Computed values

Formula & Space group & Case & Method & Remark & Result & experiment \\
\hline
Ba$_{16}$WTe$_{7}$O$_{40}$ & P-1 & - & r2SCANh & - & calculated E$_{gap}$ 4.36 eV & - \\
Ag$_{7}$CuCr$_{8}$Hf$_{8}$S$_{32}$ & Fmm2 & gap: HSE06, wavelength: 589, thickness: 500 & an independent-particle absorption spectrum (r2SCAN, shifted to HSE06's gap) & - & calculated absorption onset offset E$_{onset}$ − E$_{g}$ 0.12 eV; real refractive index (589 nm) 3.40; Δn(589 nm) 0.178 & - \\
CuGa$_{3}$As$_{2}$Te$_{2}$ & P-4m2 & - & r²SCAN & - & K$_{0}$ 63 GPa & - \\
Rb4MgBr6 & R-3c & (11-23) surface & r2SCAN+rVV10 & - & surface formation energy 0.30 J/m^2 & - \\
barium orthoarsenate & R-3m & - & r²SCAN & - & ρ 5.57 g/cc; signed distance to the hull of all other phases (positive above) -171 meV/atom; E$_{coh}$ 5.15 eV/atom & density = 5.612 g/cm³ (trigonal) \\
Sc$_{3}$CoC$_{4}$ & Immm & - & r2SCAN+rVV10 & - & maximum local magnetic moment 0.52 μ_B & - \\
orthorhombic YFeO3 & Pnma & - & r²SCAN & - & maximum local magnetic moment 3.80 μ_B; magnetic polarization J 0.00 T; FM stabilisation energy against the most favourable competing order -279 meV per magnetic atom & saturation magnetisation = 0.0106 T (orthorhombic perovskite, 293 K, canted magnetic structure) \\
Hf$_{2}$TiO$_{6}$ & Pbcn & gap: HSE06, wavelength: 589, thickness: 500 & an independent-particle absorption spectrum (r2SCAN, shifted to HSE06's gap) & - & calculated absorption onset offset E$_{onset}$ − E$_{g}$ 0.06 eV; real refractive index (589 nm) 2.18; Δn(589 nm) 0.088 & - \\
ordered AlSb$_{0.5}$P$_{0.5}$ & R3m & - & r2SCAN+rVV10 & - & modulus of rigidity (G) 40 GPa; E-modulus 100 GPa & - \\
NiAuIn & Imma & (011) surface, no spin & r²SCAN & - & surface formation energy 0.99 J/m^2 & - \\
Bi$_{3}$InTe$_{4}$ & R-3m & - & r2SCAN+rVV10 & - & enthalpy of formation -0.25 eV/atom & - \\
SrAs$_{2}$O$_{6}$ (10-11) & P-31m & - & r²SCAN & about 0.6 eV less on a face of like energy & electron affinity E$_{ea}$ calculated with a semilocal XC functional 3.44 eV; ionisation energy I at the semilocal level 7.96 eV & - \\
Na2UTe2O10 & C2/m & - & r2SCAN+rVV10 & - & E-modulus 101 GPa & - \\
LaSc$_{15}$In$_{32}$O$_{72}$ & P3 & - & r²SCAN & - & magnetic moment 0.00 μB per atom & - \\
Zr3NiGe2 & Pnma & - & r²SCAN & - & enthalpy of formation -0.81 eV/atom & - \\
BiTa3O9 & Pnma & - & HSE06 & - & calculated E$_{gap}$ 4.14 eV & - \\
AgZn$_{2}$GaSe$_{4}$ & I-42m & - & HSE06 & - & hole Fermi surface complexity factor (HSE06) 1.1; smallest principal hole effective mass (HSE06) 0.66 m0; HSE06 hole effective mass along the heaviest direction 0.80 m0; minimum same-k energy spacing between the topmost valence band and the next near the valence band maximum in HSE06 0.00 eV; assured N$_{v}$*K* for holes (HSE06) 1.1; assured hole density-of-states effective mass (HSE06) 0.80 m0 & - \\
Fe$_{2}$Co$_{5}$ (31-1) & C2/m & - & r²SCAN & - & surface formation energy 2.56 J/m^2 & - \\
CuHg$_{2}$Te$_{3}$ (110) & Imm2 & - & r2SCAN+rVV10 & - & work function φ 4.89 eV & - \\
ordered BeGe$_{0.5}$Si$_{0.5}$Sb$_{0.0625}$P$_{1.9375}$ & P1 & - & r2SCANh & - & enthalpy of formation -0.39 eV/atom & - \\
Sb$_{4}$As$_{2}$Se$_{3}$ (20-1) & C2/m & - & r2SCAN+rVV10 & - & surface formation energy 0.30 J/m^2 & - \\
GdScO$_{2}$ & R-3m & O self-interstitial (O$_\text{i}$) & r²SCAN & - & relaxation volume of one O interstitial 1.4 Å^3; difference in total cell magnetic moment (with minus without one interstitial O atom) 0.56 μ_B & - \\
ordered Mg$_{0.2}$Zn$_{0.8}$Ag & P4/mmm & neutral Zn-site vacancy (VZn), in the zinc-rich limit & r²SCAN & - & E$_{f}$ 0.55 eV & - \\
scheelite-type yttrium orthovanadate & - & interstitial Br atom (Br$_\text{i}$) & the study of a defect in HSE06 (with r2SCAN's lattice and size correction) & - & E$_{C}$ − E$_{D}$ (HSE06) 1.96 eV; defect acceptor ionization energy E$_{A}$ − E$_{V}$ calculated with HSE06 3.37 eV; distance of the deepest charge transition level from the closer band edge, calculated with HSE06 1.96 eV & - \\